DFT results

Task: estimate the PBEsol result for tetragonal Ti4MoAl3 [#123].
Answer: density of states within about 0.4 eV of the Fermi level 0.783 states/eV per atom

Q: What does PBEsol give for a neutral Zn antisite on the Hf site in tetragonal HfTiIr2Co2Zn2 [#115] (32-atom simulation cell) (remark: doubtful: the average over energy may be far from the value at the Fermi level itself, and can even change the other way)?
A: The density of states within about 0.4 eV of the Fermi level is 0.404 states/eV per atom.

Q: What does PBEsol give for Fe replacing Mo (site 2 of 2) in hexagonal Mo3Ru5 [#187] (with 16.7% iron)?
A: The density of states within about 0.4 eV of the Fermi level is 0.968 states/eV per atom.

Q: What does mBEEF give for Bi replacing Se (next to 1 Mo and 2 W) in orthorhombic W2TiMoSe8 [#25] (sublattice concentration 1/16)?
A: The density of states within about 0.4 eV of the Fermi level is 0.428 states/eV per atom.

Task: estimate the PBEsol result for Nb2W5C7 [P-6m2].
Answer: density of states within about 0.4 eV of the Fermi level 0.349 states/eV per atom, shear modulus (Hill average) 231.7 GPa, Young's modulus (Hill average) 574.5 GPa, elastic constant C11 631.5 GPa, elastic constant C12 245.9 GPa and elastic constant C13 168.3 GPa

Task: estimate the HSE06 result for Pb replacing Ge in trigonal Sc3NiGa3Ge2 [#157] (sublattice concentration 1/6).
Answer: density of states within about 0.4 eV of the Fermi level 0.387 states/eV per atom

Q: What does HSE06 give for a neutral Au vacancy (site 1 of 3) in orthorhombic MnAu5Zn2 [#55] (32-atom simulation cell)?
A: The density of states within about 0.4 eV of the Fermi level is 0.259 states/eV per atom, the spin polarisation near the Fermi level is -7.27 %, the net spin moment of the cell is 18.11 μB and the largest spin moment on one atom is 4.494 μB.

Q: What does HSE06 give for a neutral N antisite on the C site in triclinic Zr7C2N5 [#2] (28-atom simulation cell)?
A: The density of states within about 0.4 eV of the Fermi level is 0.257 states/eV per atom.